DFT results

EuTiO3 (space group Pm-3m) was studied in DFT-r2SCAN, where its density equals 6.94 g/cm³, its formation energy with respect to competing phases equals 15 meV/atom, its E_coh per atom equals 6.53 eV/atom and its N(EF) equals 0.26 per eV per atom. In the lab, it shows a density of 6.952 g/cm³ (perovskite type, X-ray cell volume). KCu2NbS4 (space group Ama2) was studied in DFT-r2SCAN, where its density equals 3.40 g/cm³, its formation energy with respect to competing phases equals -8 meV/atom and its E_coh per atom equals 4.35 eV/atom. Within B3LYP, Ba7PdTa16O48 (space group P31m) is found to have a density of 6.81 g/cm³ and a formation energy with respect to competing phases of 34 meV/atom. HfTa₂Te₆ (space group C2/m, No. 12) was studied in r²SCAN+D4, where its density equals 8.43 g/cm³, its formation energy with respect to competing phases equals 41 meV/atom and its N(EF) equals 0.58 per eV per atom.